First-principles data

formula & system & theory & remark & result \\
\hline
low-density amorphous structure of InGaZnO4 at 4.75 grams per cubic centimetre & O atom (bonded to 2 In and 2 Zn; 3.91 Å from the defect) at interstitial H (charge +1; as a hydroxyl; nearest metals Zn at 2.5 Å, Ga at 2.6 Å, Zn at 2.6 Å, In at 2.6 Å and In at 2.8 Å) & HSE06 on r2SCAN geometries & such values missed their lab check; a learned potential made the glass; the sign means little, as η is near 1 & ¹⁷O QCC (C_Q) 2.52 MHz \\
indium gallium oxide (amorphous, 3 In per 1 Ga) & O atom (neighbours Ga at 1.91 Å (which has 4 O), In at 2.18 Å (5 O), In at 2.29 Å (6 O), In at 2.36 Å (6 O); 3.76 Å from the defect) at an O vacancy (charge +2; the missing O was bonded to 2 In and 2 Ga; nearest metals In at 2.2 Å, Ga at 2.4 Å, In at 2.5 Å, Ga at 2.6 Å and Ga at 3.4 Å) & LAK on r2SCAN geometries & such values missed their lab check; a learned potential made the glass; includes a lasting rearrangement of the glass & ¹⁷O QCC (C_Q) 2.47 MHz; electric field gradient asymmetry parameter 0.73 \\
amorphous-phase In2O3 & O atom (bonded to 4 In; 3.24 Å from the defect) at an O vacancy (charge 0; the missing O was bonded to 4 In; nearest metals In at 1.6 Å, In at 2.1 Å, In at 2.1 Å and In at 2.7 Å) & HSE06 on r2SCAN geometries & such values missed their lab check; a learned potential made the glass; it may ionize in a larger cell & ¹⁷O QCC (C_Q) -3.36 MHz \\
indium gallium oxide (amorphous, 1 In per 1 Ga) & O atom (bonded to 3 In and 1 Ga; 3.39 Å from the defect) at interstitial H (charge -1; as a hydroxyl; nearest metals Ga at 2.5 Å, In at 2.6 Å, Ga at 2.8 Å, In at 3.2 Å and In at 3.3 Å) & r2SCAN meta-GGA & such values missed their lab check; a learned potential made the glass; metals trap two of the electrons, and in HSE06 such forms are almost never as stable as charge +1 & ¹⁷O QCC (C_Q) 2.18 MHz; electric field gradient asymmetry parameter 0.15 \\
amorphous In-Ga-Zn oxide (In:Ga:Zn = 4:1:1) & O atom (bonded to 1 In and 2 Ga; 3.27 Å from the defect) at an O vacancy (charge 0; the missing O was bonded to 1 In, 1 Ga and 2 Zn; nearest metals Ga at 1.6 Å, In at 1.7 Å, Zn at 2.4 Å, Zn at 2.5 Å and Zn at 3.5 Å) & HSE06 on r2SCAN geometries & such values missed their lab check; a learned potential made the glass & ¹⁷O QCC (C_Q) 5.37 MHz \\
a-InGaZnO (In:Ga:Zn = 3:1:2) & O atom (bonded to 3 In and 1 Zn at 2.13 to 2.22 Å), defect-free, quenched sample 7 & LAK on r2SCAN geometries & such values missed their lab check; a learned potential made the glass & ¹⁷O QCC (C_Q) 3.89 MHz \\
a-InGaZnO (In:Ga:Zn = 5:1:3) & O atom (bonded to 4 In; 2.50 Å from the defect) at an O vacancy (charge +2; the missing O was bonded to 2 In and 2 Zn; nearest metals In at 2.4 Å, Zn at 2.5 Å, Zn at 2.5 Å, In at 2.7 Å and Zn at 3.0 Å) & r2SCAN meta-GGA & such values missed their lab check; a learned potential made the glass & ¹⁷O QCC (C_Q) 3.82 MHz; electric field gradient asymmetry parameter 0.22 \\